DFT results

Task: estimate the r²SCAN result for LiYSn2 [I4/mmm].
Answer: lowest optical phonon at the zone centre (negative if imaginary) 82.94 cm⁻¹